Computed values

## Lu2Zn6Th2O6S7 (P3m1)
r2SCAN meta-GGA results
average volume per atom: 17.8 A^3/atom